Simulation summary

Formula & Symmetry & Case & Method & Remark & Result \\
\hline
ordered inverse spinel dimagnesium titanate & - & Ti-site Mn (MnTi), on 1 of 4 sublattice sites & PBEsol+SOC & - & net spin moment of the cell 3.001 μB; largest spin moment on one atom 2.738 μB; largest orbital moment on one atom, in size 0.020 μB \\
2H-gallium monoarsenide & - & Ga-site Pd (PdGa), on 1 of 18 sublattice sites & r2SCAN+rVV10 & doubtful & net spin moment of the cell 1.022 μB \\
tetragonal Fr2TaSCl5 & #107 & neutral native Cl interstitial (Cl(i)), simulation box of 36 atoms & DFT-PBEsol & - & net spin moment of the cell 1 μB; largest spin moment on one atom 0.471 μB \\
monoclinic In2Al3P2As3 & #5 & neutral native P interstitial (P(i)), simulation box of 30 atoms & DFT (LDA) & - & net spin moment of the cell 0.995 μB; largest spin moment on one atom 0.524 μB \\
GaSF & Pnnm & Sb substituting for S, 1 in 8 & rVV10 & doubtful: the moment doesn't fit the electron count, so bands are partly filled on this k-mesh & net spin moment of the cell 0.778 μB; largest spin moment on one atom 0.165 μB \\
In2AlP3 & C222 & neutral P vacancy (next to 1 Al and 3 In), 24-atom cell & DFT-r2SCAN & doubtful: the moment doesn't fit the electron count, so bands are partly filled on this k-mesh & net spin moment of the cell 0.776 μB; largest spin moment on one atom 0.087 μB \\
KCa2O6I & R3 & Sr substituting for K, 1 in 4 & DFT-r2SCAN & doubtful & net spin moment of the cell 0.478 μB; largest spin moment on one atom 0.023 μB \\
rhombohedral MgIn2GeO6 & #146 & neutral In vacancy (VIn) (site 2 of 2), simulation box of 40 atoms & DFT (LDA) & - & net spin moment of the cell 3 μB; largest spin moment on one atom 0.543 μB \\